Calculated properties

Crystal	System	Functional	Remark	Result
gaseous NbFCl⁺	triplet, cation of: chlorofluoroniobium	B2GP-PLYP-D3(BJ)//ωB97X-D3(BJ)	the singlet is spin-contaminated, so the true gap is probably about twice this	electronic energy of the singlet relative to the triplet 0.26 eV
reaction Co(Me-amd)* → Co* + Me-amd* on Co/Si-terminated CoSi(100)	Me-amd: N,N'-dimethylacetamidinate	optB88-vdW//rev-vdW-DF2	the same calculation in rev-vdW-DF2 missed its lab check	activation barrier from the adsorbed reactant 0.60 eV